DFT results

orthorhombic GeAsSe (Pnna, orthorhombic), K_i defect; DD-RSH-CAM (remark: this charge state isn't settled); distance from the K atom to its nearest neighbour, Se (charge +1) 2.92 Å; distance from the K atom to its nearest neighbour, Se (charge -1) 2.93 Å